[r2SCAN] Hf₂TaC₂ [C2/c]: shear modulus = 138 GPa, Young's modulus = 339 GPa
[r2SCAN] MgIn₂Ge₃Te₂ [C2]: shear modulus = 21 GPa, Young's modulus = 53 GPa
[r2SCAN] NdGa₃ [P6₃/mmc]: shear modulus = 47 GPa, Young's modulus = 115 GPa
[r2SCAN] HfZrOs2 [Fm-3m]: shear modulus = 119 GPa, Young's modulus = 305 GPa
[r2SCAN] Au2Ga2Sn [P63/mmc]: shear modulus = 26 GPa, Young's modulus = 71 GPa
[r2SCAN+rVV10] CsBi₂Br₇ [P1̄]: shear modulus = 7 GPa, Young's modulus = 18 GPa
[r2SCAN+rVV10] LaC₂IO₆ [C2/c]: shear modulus = 25 GPa
[r2SCAN+rVV10] Rb₆Na₄Tl₁₃ [Im3̄]: shear modulus = 9 GPa, Young's modulus = 24 GPa